First-principles data

We ran r2SCAN + T-matrix on Ga at the In position in zinc-blende indium arsenide [F-43m, no. 216] (charge-neutral) (remark: not checked against measurements; the host's gap nearly or wholly closes in this functional) and found that its phonon-scattering resonance frequency f_res is 2.4 THz.
When adsorbed CF on Ir(211) is calculated with optB88-vdW//rev-vdW-DF2 (remark: the same calculation in rev-vdW-DF2 missed its lab check), the formation energy (gas-phase references: CH4, HF, H2) is 1.11 eV.
We ran RPBE + defect scattering theory on Ru on Ir's site in IrAl [Pm-3m] (remark: not checked against measurements; may not be converged with the cell's size; spin-orbit coupling would change it) and found that its dilute-limit defect resistivity per at.% is 0.768 μΩ cm per at.%.
We ran LAK + Boltzmann transport with a constant mean free path on Hg2Pt [P4/mmm, no. 123] (relaxed using the r2SCAN functional) (remark: the same calculation in r2SCAN missed its lab check; the lattice has imaginary phonons at 295 K in one or more functionals; the mean Hall coefficient's sign depends on the scattering that is assumed) and found that its apparent charge-carrier density from the modulus of the mean Hall constant at 295 K is 41.1 ×10²² cm⁻³ and its μH(295 K) per nm of mean free path is 0.114 cm2/V·s.
When the gas-phase dissociative ionization e⁻ + Ru(EtCp)Me(CO)2 → Ru(EtCp)Me(CO)⁺ + CO + 2 e⁻ is calculated with ωB97M-V//ωB97X-D3(BJ) (remark: not checked against measurements), the thermodynamic energy threshold E_thr at 0 K is 8.99 eV.
We ran PBEsol (partly with r2SCAN force constants) + T-matrix and Boltzmann transport on Be at the Ga position in ZnInGaO4 (indium gallium zinc oxide) [R3m, no. 160] (ordered approximant, net defect charge -1 e, 1×10²⁶ defects/m³, e-ph scattering omitted) (remark: the same calculation in r2SCAN missed its lab check on dopants that give free carriers; the defect's scattering is probably a little low; the real, disordered material conducts heat much less well) and found that its mode-averaged phonon-defect scattering rate at ν = 0.5 THz is 0.026 ns⁻¹, its mode-averaged phonon-defect scattering rate at ν = 1 THz is 0.34 ns⁻¹, its mode-averaged phonon-defect scattering rate at ν = 1.5 THz is 1.9 ns⁻¹, its mode-averaged phonon-defect scattering rate at ν = 2 THz is 8.2 ns⁻¹, its mode-averaged phonon-defect scattering rate at ν = 3 THz is 44 ns⁻¹ and its mode-averaged phonon-defect scattering rate at ν = 4 THz is 72 ns⁻¹.
When the reaction O-H* + Hf(NMe2)4 → O-Hf(NMe2)3* + HNMe2 (Hf(NMe2)4 = tetrakis(dimethylamido)hafnium) at a full inhibitor layer of methanesulfonic acid (bound by MeSO3H + OH* → CH3SO3* + H2O; 3.4 per nm²), less one molecule per cell, on amorphous SiO2 with 4.1 OH per nm² (1.45 nm² cell, gas at 10 Pa) is calculated with transition-state theory on r2SCAN+rVV10 (remark: not checked against measurements; an unconfirmed saddle; one patch of a glass that a learned potential made; the slab has a lower form; with estimated vibrations), the Arrhenius activation energy at 250 °C, relative to the adsorbed state is 0.06 eV, the log10 of the pre-exponential factor for the reaction from the adsorbed state in s⁻¹ at 250 °C is 13.1, the log10 of the rate constant from the adsorbed state in s⁻¹ at 250 °C is 12.5, the log10 of the reverse rate constant in s⁻¹ at 250 °C is 10.0 and the log10 of the reaction probability per surface collision at 250 °C is -3.4.
We ran ωB97M-V//PBE0-D3(BJ) on the gas-phase reaction GaH2(NEt2) → GaH2 + NEt2 (remark: not checked against measurements) and found that its ΔH_diss(298 K) of the bond is 328.0 kJ mol⁻¹, its Gibbs free energy of reaction at 298 K and 1 bar is 276 kJ mol⁻¹, its Gibbs free energy of reaction at 500 K and 1 bar is 241 kJ mol⁻¹ and its Gibbs free energy of reaction at 700 K and 1 bar is 206 kJ mol⁻¹.